Simulation summary

Compound; Space group; Case; Functional; Result
Sc2SnAs; R-3m, no. 166; Sc_Sn^0, periodic cell with 28 atoms; PBEsol; density of states within about 0.4 eV of the Fermi energy 0.597 states/eV per atom
HfPd2Te6; P-3m1; -; BEEF-vdW; density of states within about 0.4 eV of the Fermi energy 0.516 states/eV per atom
Ni2Au3CuSn6; P-3m1, no. 164; -; r2SCAN+SOC; density of states within about 0.4 eV of the Fermi energy 0.380 states/eV per atom
Pd9Cu2Zn; P4/mmm; neutral H interstitial, 48-atom cell; r2SCAN; density of states within about 0.4 eV of the Fermi energy 0.837 states/eV per atom
Fe4Rh4Ni5; P-1, no. 2; -; HSE06; "density of states within about 0.4 eV of the Fermi energy 0.330 states/eV per atom; spin polarization near the Fermi level -35.11 %; max. atomic spin moment m_s 3.513 Bohr magnetons"
WTi2IrO8; Cmm2, no. 35; F_O (site 2 of 4), 3.12% F-doped; r2SCAN; density of states within about 0.4 eV of the Fermi energy 0.295 states/eV per atom
ordered ZrIn0.5Al0.5; I-4m2, no. 119; Cd_In, 11.1% Cd-doped; r2SCAN+D3(BJ); density of states within about 0.4 eV of the Fermi energy 0.608 states/eV per atom
MgNiSi3; C2/m, no. 12; Fe_Ni, on 1 of 10 sublattice sites; r2SCAN; density of states within about 0.4 eV of the Fermi energy 0.255 states/eV per atom
V4C2PS; P-6m2, no. 187; N_C, on 1 of 8 sublattice sites; HSE06; density of states within about 0.4 eV of the Fermi energy 0.413 states/eV per atom
CaIr2Sn2; Cmme; Zr substituting for Ca, 1 in 6; PBEsol; density of states within about 0.4 eV of the Fermi energy 0.427 states/eV per atom
SrMgZn; P31m, no. 157; Mg_i^0, periodic cell with 27 atoms; PBEsol; density of states within about 0.4 eV of the Fermi energy 0.710 states/eV per atom
AuAgPd2In2; Cm; -; BEEF-vdW; density of states within about 0.4 eV of the Fermi energy 0.372 states/eV per atom